DFT results

Formula	System	Functional	Remark	H–Ge distance for the bond formed in the reaction, in the product [Å]	P–Ge distance for the bond formed in the reaction, in the product [Å]
otherwise clean Si(001)-(2×1) with all first-layer atoms being Ge	reaction PH2* → PH* + H* (decomposition of an adsorbed fragment; the group's H moves to a surface Ge atom that is two bonds from its site, and its P atom bonds to a surface Ge atom that is two bonds from its site) at the two atoms of one dimer (Ge-PH2 and Ge-H), 2.36 nm² cell	r2SCAN+rVV10	a state with two lone dangling bonds may have a lower, spin-polarized form	1.53	2.46